First-principles data

MgGeTi₂O₆ (space group R3), neutral Ge vacancy defect (v(Ge)), pure-element reservoirs, 40-atom supercell | PET-OMAD-S (machine-learned potential) | energy of formation: -0.67 eV
MgZnI₄ (space group P2/m), ultrathin sheet, 1-layer slab | r2SCAN+D3(BJ) | m_e*: 0.39 m_0